Computed values

We ran r²SCAN on an O atom (bonded to 4 In; 2.72 Å from the defect) at an O vacancy (charge +2; the missing O was bonded to 4 In; nearest metals In at 2.1 Å, In at 2.2 Å, In at 2.9 Å, In at 3.0 Å and In at 3.9 Å) in amorphous In2O3 (remark: such values missed their lab check; a learned potential made the glass) and found that its ¹⁷O NMR quadrupolar coupling parameter C_Q is 1.27 MHz and its EFG tensor asymmetry is 0.65. When an O atom (bonded to 2 Ga and 2 Zn at 1.91 to 2.09 Å) in a-In–Ga–Zn–O with cation ratio In:Ga:Zn = 2:1:2 (pristine, quenched model 1) is calculated with r²SCAN with semicore states (remark: such values missed their lab check; a learned potential made the glass), the ¹⁷O NMR quadrupolar coupling parameter C_Q is -2.88 MHz. When an O atom (bonded to 2 In and 1 Ga at 1.91 to 2.10 Å) in amorphous In-Ga-Zn oxide (In:Ga:Zn = 3:1:2) (defect-free, quenched sample 4) is calculated with HSE06 on r²SCAN geometries (remark: such values missed their lab check; a learned potential made the glass), the ¹⁷O NMR quadrupolar coupling parameter C_Q is 5.30 MHz. We ran LAK on r²SCAN geometries on an O atom (bonded to 3 In and 1 Zn; 3.91 Å from the defect) at an O vacancy holding one H (charge -1; as H on metal; the missing O was bonded to 2 In and 1 Ga; nearest metals In at 1.7 Å, In at 1.8 Å, In at 2.1 Å, In at 3.0 Å and In at 3.6 Å) in a-In–Ga–Zn–O with cation ratio In:Ga:Zn = 4:1:1 (remark: such values missed their lab check; a learned potential made the glass; it may ionize in a larger cell; metals trap two of the electrons, and in HSE06 such forms are almost never as stable as charge +1) and found that its ¹⁷O NMR quadrupolar coupling parameter C_Q is 2.19 MHz. When an O atom (bonded to 2 Ga and 2 Zn; 3.19 Å from the defect) at an O vacancy (charge 0; the missing O was bonded to 1 In, 1 Ga and 2 Zn; nearest metals Ga at 1.6 Å, Zn at 1.7 Å, In at 2.4 Å, Zn at 2.6 Å and Zn at 3.3 Å) in amorphous In-Ga-Zn oxide (In:Ga:Zn = 1:1:4) is calculated with LAK on r²SCAN geometries (remark: such values missed their lab check; a learned potential made the glass), the ¹⁷O NMR quadrupolar coupling parameter C_Q is -1.98 MHz. When an O atom (bonded to 2 In and 2 Zn; 3.02 Å from the defect) at an O vacancy holding two H (charge 0; as two H on metals; the missing O was bonded to 2 In, 1 Ga and 1 Zn; nearest metals Zn at 1.9 Å, Ga at 2.1 Å, In at 2.5 Å, In at 3.1 Å and In at 3.6 Å) in a-In–Ga–Zn–O with cation ratio In:Ga:Zn = 3:2:1 is calculated with HSE06 on r²SCAN geometries (remark: such values missed their lab check; a learned potential made the glass), the ¹⁷O NMR quadrupolar coupling parameter C_Q is 1.65 MHz. We ran r²SCAN on an O atom (neighbours Zn at 2.00 Å (which has 4 O), In at 2.08 Å (5 O), In at 2.10 Å (6 O), Zn at 2.39 Å (5 O); 2.55 Å from the defect) at an O vacancy holding two H (charge 0; as two H on metals; the missing O was bonded to 2 In and 2 Zn; nearest metals Zn at 1.9 Å, In at 2.1 Å, In at 2.2 Å, Zn at 3.0 Å and Zn at 3.3 Å) in amorphous In-Zn oxide (In:Zn = 1:2) (remark: such values missed their lab check; a learned potential made the glass; the sign means little, as η is near 1) and found that its ¹⁷O NMR quadrupolar coupling parameter C_Q is -4.41 MHz and its EFG tensor asymmetry is 0.94. We ran r²SCAN on an O atom (bonded to 3 Ga; 2.36 Å from the defect) at an O vacancy holding two H (charge +2; as one H on metal and a hydroxyl; the missing O was bonded to 2 In, 1 Ga and 1 Zn; nearest metals Zn at 2.0 Å, Ga at 2.1 Å, In at 2.5 Å, In at 2.9 Å and Ga at 3.2 Å) in amorphous In-Ga-Zn oxide (In:Ga:Zn = 1:2:1) (remark: such values missed their lab check; a learned potential made the glass) and found that its ¹⁷O NMR quadrupolar coupling parameter C_Q is 5.51 MHz and its EFG tensor asymmetry is 0.42. We ran r²SCAN on an O atom (neighbours Ga at 1.85 Å (which has 4 O), Zn at 1.98 Å (4 O), Zn at 2.00 Å (4 O), Zn at 2.31 Å (4 O); 3.37 Å from the defect) at an O vacancy holding one H (charge +1; as H on metal; the missing O was bonded to 2 Ga and 1 Zn; nearest metals Ga at 1.8 Å, Zn at 1.9 Å, Zn at 2.5 Å, Ga at 3.2 Å and Zn at 3.6 Å) in Ga-Zn-O in the amorphous phase (Ga:Zn at. ratio 1:2) (remark: such values missed their lab check; a learned potential made the glass; includes a lasting rearrangement of the glass) and found that its ¹⁷O NMR quadrupolar coupling parameter C_Q is 2.76 MHz and its EFG tensor asymmetry is 0.16. We ran LAK on r²SCAN geometries on an O atom (bonded to 4 Zn; 3.31 Å from the defect) at an O vacancy (charge 0; the missing O was bonded to 1 Ga and 2 Zn; nearest metals Ga at 1.5 Å, Zn at 1.6 Å, Zn at 1.7 Å, Zn at 3.2 Å and Ga at 3.3 Å) in a-In–Ga–Zn–O with cation ratio In:Ga:Zn = 1:1:2 (remark: such values missed their lab check; a learned potential made the glass) and found that its ¹⁷O NMR quadrupolar coupling parameter C_Q is -1.53 MHz. When an O atom (bonded to 2 Ga and 1 Zn; 3.71 Å from the defect) at interstitial H (charge -1; as a hydroxyl; nearest metals Ga at 2.4 Å, Zn at 2.6 Å, In at 3.0 Å, Ga at 3.1 Å and Zn at 3.3 Å) in a-In–Ga–Zn–O with cation ratio In:Ga:Zn = 1:3:2 is calculated with r²SCAN (remark: such values missed their lab check; a learned potential made the glass; metals trap two of the electrons, and in HSE06 such forms are almost never as stable as charge +1; includes a lasting rearrangement of the glass), the ¹⁷O NMR quadrupolar coupling parameter C_Q is 4.52 MHz and the EFG tensor asymmetry is 0.39. We ran LAK on r²SCAN geometries on an O atom (bonded to 3 Zn; to 1 Ga and 3 Zn without the defect; 2.31 Å from the defect) at an O vacancy holding one H (charge +1; as H on metal; the missing O was bonded to 2 Ga and 2 Zn; nearest metals Ga at 1.8 Å, Zn at 2.1 Å, Ga at 2.4 Å, Zn at 2.6 Å and Ga at 3.4 Å) in Ga-Zn-O in the amorphous phase (Ga:Zn at. ratio 2:1) (remark: such values missed their lab check; a learned potential made the glass) and found that its ¹⁷O NMR quadrupolar coupling parameter C_Q is 4.77 MHz. We ran HSE06 on r²SCAN geometries on an O atom (bonded to 2 In and 2 Zn; to 3 In and 2 Zn without the defect; 3.06 Å from the defect) at an O vacancy (charge 0; the missing O was bonded to 2 In, 1 Ga and 1 Zn; nearest metals Ga at 1.7 Å, Zn at 1.7 Å, In at 2.5 Å, In at 3.0 Å and Ga at 3.5 Å) in amorphous In-Ga-Zn oxide (In:Ga:Zn = 5:1:3) (remark: such values missed their lab check; a learned potential made the glass) and found that its ¹⁷O NMR quadrupolar coupling parameter C_Q is 2.74 MHz. When an O atom (bonded to 2 In and 1 Zn; 2.64 Å from the defect) at interstitial H (charge -1; as H on metal; nearest metals Ga at 1.6 Å, Zn at 2.0 Å, Ga at 2.7 Å, Ga at 2.8 Å and Zn at 3.0 Å) in non-crystalline InGaZnO4 formed by cooling at 3 kelvin per picosecond is calculated with HSE06 on r²SCAN geometries (remark: such values missed their lab check; a learned potential made the glass; usually not the lowest form at this charge), the ¹⁷O NMR quadrupolar coupling parameter C_Q is 4.58 MHz. We ran LAK on r²SCAN geometries on an O atom (bonded to 1 In and 3 Zn; 3.38 Å from the defect) at an O vacancy (charge 0; the missing O was bonded to 1 In, 1 Ga and 2 Zn; nearest metals Ga at 1.7 Å, In at 1.8 Å, Zn at 1.9 Å, Zn at 2.8 Å and Zn at 2.9 Å) in amorphous In-Ga-Zn oxide (In:Ga:Zn = 5:1:6) (remark: such values missed their lab check; a learned potential made the glass) and found that its ¹⁷O NMR quadrupolar coupling parameter C_Q is 2.58 MHz. When an O atom (bonded to 1 Ga and 3 Zn; 3.98 Å from the defect) at an O vacancy holding one H (charge +1; as H on metal; the missing O was bonded to 1 Ga and 3 Zn; nearest metals Zn at 1.7 Å, Zn at 1.8 Å, Zn at 2.6 Å, Ga at 3.2 Å and Ga at 3.2 Å) in Ga-Zn-O in the amorphous phase (Ga:Zn at. ratio 1:1) is calculated with r²SCAN (remark: such values missed their lab check; a learned potential made the glass; includes a lasting rearrangement of the glass), the ¹⁷O NMR quadrupolar coupling parameter C_Q is 2.27 MHz and the EFG tensor asymmetry is 0.28. When an O atom (bonded to 3 Ga; 3.67 Å from the defect) at an O vacancy (charge +2; the missing O was bonded to 3 Ga; nearest metals Ga at 2.4 Å, Ga at 2.4 Å, Ga at 3.0 Å, Ga at 3.2 Å and Ga at 3.5 Å) in amorphous Ga2O3 is calculated with HSE06 on r²SCAN geometries (remark: such values missed their lab check; a learned potential made the glass; includes a lasting rearrangement of the glass), the ¹⁷O NMR quadrupolar coupling parameter C_Q is 5.67 MHz. We ran HSE06 on r²SCAN geometries on an O atom (bonded to 2 In and 1 Ga; to 3 In and 1 Zn without the defect; 2.13 Å from the defect) at an O vacancy (charge +2; the missing O was bonded to 2 In, 1 Ga and 1 Zn; nearest metals Ga at 1.7 Å, Zn at 2.1 Å, In at 2.4 Å, In at 2.5 Å and In at 3.5 Å) in a-In–Ga–Zn–O with cation ratio In:Ga:Zn = 2:3:1 (remark: such values missed their lab check; a learned potential made the glass; includes a lasting rearrangement of the glass) and found that its ¹⁷O NMR quadrupolar coupling parameter C_Q is 2.93 MHz. We ran LAK on r²SCAN geometries on an O atom (bonded to 4 In; 3.26 Å from the defect) (the higher in coupling of 2 such) at interstitial H (charge -1; as H on metal; nearest metals In at 1.8 Å, In at 1.9 Å, Ga at 2.8 Å, Ga at 3.0 Å and Ga at 3.7 Å) in In-Ga-O in the amorphous phase (In:Ga at. ratio 3:1) (remark: such values missed their lab check; a learned potential made the glass; usually not the lowest form at this charge) and found that its ¹⁷O NMR quadrupolar coupling parameter C_Q is 2.13 MHz. We ran LAK on r²SCAN geometries on an O atom (neighbours Ga at 1.83 Å (which has 4 O), Zn at 2.05 Å (5 O), Zn at 2.06 Å (4 O), In at 2.20 Å (6 O); 3.7 Å from the defect) at an O vacancy holding one H (charge +1; as H on metal; the missing O was bonded to 2 In, 1 Ga and 1 Zn; nearest metals In at 1.8 Å, Zn at 2.2 Å, Ga at 2.2 Å, In at 2.5 Å and Zn at 3.4 Å) in a-In–Ga–Zn–O with cation ratio In:Ga:Zn = 1:3:6 (remark: such values missed their lab check; a learned potential made the glass; includes a lasting rearrangement of the glass) and found that its ¹⁷O NMR quadrupolar coupling parameter C_Q is -3.15 MHz and its EFG tensor asymmetry is 0.64. We ran HSE06 on r²SCAN geometries on an O atom (bonded to 3 In and 1 Zn; 2.69 Å from the defect) at an O vacancy holding two H (charge +2; as one H on metal and a hydroxyl; the missing O was bonded to 3 In and 1 Zn; nearest metals Zn at 1.8 Å, In at 2.1 Å, In at 2.4 Å, In at 2.4 Å and Ga at 3.8 Å) in a-In–Ga–Zn–O with cation ratio In:Ga:Zn = 2:1:1 (remark: such values missed their lab check; a learned potential made the glass) and found that its ¹⁷O NMR quadrupolar coupling parameter C_Q is 2.81 MHz. We ran HSE06 on r²SCAN geometries on an O atom (bonded to 4 In; 3.79 Å from the defect) at an O vacancy holding two H (charge 0; as two H on metals; the missing O was bonded to 3 In; nearest metals In at 1.7 Å, In at 2.3 Å, In at 2.3 Å, In at 3.1 Å and In at 3.6 Å) in amorphous In-Ga-Zn oxide (In:Ga:Zn = 10:1:1) (remark: such values missed their lab check; a learned potential made the glass) and found that its ¹⁷O NMR quadrupolar coupling parameter C_Q is 2.08 MHz. We ran r²SCAN on an O atom (bonded to 1 In and 2 Ga; 3.68 Å from the defect) at interstitial H (charge -1; as a hydroxyl; nearest metals Ga at 2.4 Å, Ga at 2.5 Å, In at 2.6 Å, Ga at 2.7 Å and In at 2.9 Å) in a-In–Ga–Zn–O with cation ratio In:Ga:Zn = 1:4:1 (remark: such values missed their lab check; a learned potential made the glass; metals trap two of the electrons, and in HSE06 such forms are almost never as stable as charge +1; includes a lasting rearrangement of the glass) and found that its ¹⁷O NMR quadrupolar coupling parameter C_Q is 5.34 MHz and its EFG tensor asymmetry is 0.63. We ran r²SCAN on an O atom (bonded to 3 In at 2.04 to 2.08 Å) in a-In–Ga–Zn–O with cation ratio In:Ga:Zn = 3:1:1 (pristine, quenched model 1) (remark: such values missed their lab check; a learned potential made the glass) and found that its ¹⁷O NMR quadrupolar coupling parameter C_Q is 4.04 MHz and its EFG tensor asymmetry is 0.35.